DFT results

the gas-phase dissociative ionization e⁻ + RhH(CO)3 → RhH(CO)2 + CO⁺ + 2 e⁻ by CCSD(T)//ωB97X-D3(BJ) (remark: not checked against measurements) → thermochemical threshold at 0 K 15.45 eV
interstitial H2 molecule in amorphous In-Ga-Zn oxide (In:Ga:Zn = 2:1:1), mean for sites next to voids, Fermi energy at the conduction band edge, with respect to gaseous H2 by HISS (remark: a learned potential made the glass; not checked against measurements) → formation energy E_f of the intact H2 molecule with charge 0 0.18 eV
Si0.5Ge0.5(100)-(2×1), with one H on each dimer atom, Mo(CO)6 adsorbed, 1.22 nm² cell by r2SCAN+rVV10 (remark: not checked against measurements; one random arrangement of the alloy) → molecular adsorption energy (negative if bound) -0.43 eV
IrSi [Pnma], jump of one host Si atom into a neighboring Si vacancy, 2.71 Å jump with fractional vector -0.36, -0.5, -0.13 by r2SCAN + a wind-force scattering model (remark: this method missed its lab check; the crystal distorts easily, so it may depend on the cell; may depend on the cell's size; its sign is often wrong in transition metals) → electron-wind coefficient K = Z*_wind ρ for current along the jump (negative for a push along the electron flow) 361 μΩ cm, product of wind effective charge and resistivity, K = ρZ*_wind, current along the a axis (negative if the atom is pushed with the electrons) 202 μΩ cm, effective wind charge number times resistivity, K, current along the b axis (negative if the atom is pushed with the electrons) 622 μΩ cm
amorphous Ga-Zn oxide (Ga:Zn = 1:2), Ga atom (bonded to 4 O at 1.79 to 1.86 Å), defect-free, quenched sample 2 by r2SCAN (remark: such values missed their lab check; a learned potential made the glass) → ⁷¹Ga NMR quadrupolar coupling parameter C_Q -11.7 MHz, asymmetry ηQ of the quadrupole coupling tensor 0.26
oxygen vacancy with added hydrogen near the interface between HfO2 and (001) silicon, 0.3 Å into the amorphous HfO2 from interface 1, the upper (001) face of Si against HfO2 by HISS (remark: one site in one model; the defect moves or rebonds away from this site; a nearby site is lower; not checked against measurements) → energy required to remove the H atom to a free neutral atom at fixed defect charge 0 1.43 eV, hydrogen binding energy referenced to the free atom for a Fermi level at the silicon conduction band edge (positive when bound) 1.94 eV
amorphous InGaZnO4, O atom (bonded to 2 Ga and 1 Zn; 2.62 Å from the defect) at an O vacancy holding two H (charge +2; as one H on metal and a hydroxyl; the missing O was bonded to 1 In and 2 Ga; nearest metals Ga at 1.9 Å, Ga at 2.1 Å, In at 2.3 Å, Zn at 2.9 Å and Zn at 3.1 Å) by r2SCAN (remark: not checked against measurements; a learned potential made the glass; includes a lasting rearrangement of the glass; without the cell's charged background, about 0.2 eV higher per unit of positive charge; with the core hole its sign may differ) → initial-state O 1s core-level shift (CLS) from the mean O binding energy in the defect-free film -0.48 eV, O 1s binding energy shift in the initial-state approximation, relative to the same atom without the defect -0.17 eV
an isolated pair of neutral Zn and Rh atoms, lowest electronic state found, head-on collision, by centre-of-mass energy by scalar-relativistic r2SCAN (remark: not checked against measurements) → distance of closest approach r0 at E = 1000 eV 0.613 Å, distance of closest approach r0 at E = 3000 eV 0.4418 Å
amorphous In-Ga-Zn-O (In:Ga:Zn = 1:1:2), Zn atom (neighbours O at 1.93, 1.94 and 2.23 Å; nearest metal Zn at 2.61 Å; 1.74 Å from the defect) with the most spin in its sphere at an O vacancy (charge +1; the missing O was bonded to 1 In, 1 Ga and 2 Zn; nearest metals Zn at 1.7 Å, Zn at 2.0 Å, In at 2.3 Å, Ga at 2.9 Å and Ga at 3.7 Å) by HSE06 on r2SCAN geometries (remark: not checked against measurements; a learned potential made the glass; the isotropic part lacks core polarization; this form is never the stable one in HSE06) → ⁶⁷Zn isotropic hf coupling 371 MHz, ⁶⁷Zn hyperfine principal value (smallest in magnitude) 358 MHz, ⁶⁷Zn hyperfine principal value (intermediate in magnitude) 361 MHz, largest-magnitude principal value of the ⁶⁷Zn hyperfine tensor 394 MHz
abstraction reaction SiCl(CH3)3 + H → SiCl(CH2)(CH3)2 + H2 in the gas phase by ωB97X-D3(BJ) → entropy of activation at 298 K and 1 bar (doublet pathway, from separated reactants) -86.8 J/(mol K), zero-point energy of the doublet transition state relative to the separated reactants -6.0 kJ mol⁻¹
the reaction SiICH2CHCH2* → CH2CHCH2* + SiI* on Co/Si-terminated CoSi(100) by r2SCAN+rVV10//rev-vdW-DF2 (remark: the same calculation in rev-vdW-DF2 missed its lab check; the slab's lower magnetic state isn't used) → intrinsic activation energy of the surface step, from the adsorbed reactant 1.01 eV
defective SrTiO3 (perovskite, 4 f.u. cell, 1 Sr vacancy + 1 O vacancy), most stable of the configurations tested, unstressed by LDA (remark: not checked against measurements) → energy relative to 0.75 perovskite SrTiO3 + 0.25 rutile TiO2 535.0 meV per formula unit
oxygen vacancy (V_O) in a-In2O3, averaged across samples by r2SCAN + transition-state theory (remark: a learned potential made the glass; not checked against measurements) → log10 defect diffusivity (cm²/s), 100 °C, EF at conduction band minimum, trapping at q = 0 -16.1, log10 defect diffusivity (cm²/s), 200 °C, EF at conduction band minimum, trapping at q = 0 -13.0, log10 defect diffusivity (cm²/s), 300 °C, EF at conduction band minimum, trapping at q = 0 -11.0, log10 defect diffusivity (cm²/s), 400 °C, EF at conduction band minimum, trapping at q = 0 -9.6
amorphous In-Ga-Zn oxide (In:Ga:Zn = 2:3:1), O atom (of a hydroxyl; neighbours Ga at 1.90 Å (which has 4 O), In at 2.12 Å (6 O); H at 1.004 Å; 1.0 Å from the defect) at interstitial H (charge -1; as a hydroxyl; nearest metals Ga at 2.5 Å, In at 2.5 Å, Ga at 2.6 Å, Ga at 3.0 Å and Ga at 3.0 Å) by r2SCAN ΔSCF (remark: a learned potential made the glass; it may ionize in a larger cell; metals trap two of the electrons, and in HSE06 such forms are almost never as stable as charge +1; without the cell's charged background, about 0.2 eV higher per unit of positive charge) → O 1s BE shift vs. mean O BE of the defect-free film 1.26 eV
H-covered Si(001)-2×1, strained by −1.5% in its plane, neutral Sb atom on Si's site, 2.29 nm² cell by HSE06-D3(BJ)//r2SCAN+rVV10 (remark: a state is metallic, and so sensitive to the k-mesh; its electronic state is in doubt; its k-points omit Γ, so the gap may be too wide) → computed gap of the thin slab with its surface states (with Sb in the top atomic layer) 0.05 eV, computed gap of the thin slab with its surface states (with Sb in the third atomic layer (between the dimer rows)) 0.06 eV, computed gap of the thin slab with its surface states (with Sb in the third atomic layer (under a dimer row)) 0.06 eV, computed gap of the thin slab with its surface states (with Sb in the fourth atomic layer (between the dimer rows)) 0.05 eV, computed gap of the thin slab with its surface states (with Sb in the fourth atomic layer (under a dimer row)) 0.05 eV, computed gap of the thin slab with its surface states (with Sb in the sixth atomic layer) 0.05 eV
Ruddlesden-Popper phase Sr2HfO4, Pbca, epitaxial (001) film, biaxial strain -2% by LDA (remark: not checked against measurements) → strain energy with respect to the stress-free structure 25.3 meV per formula unit, mean biaxial stress (negative if compressive) -1.5 GPa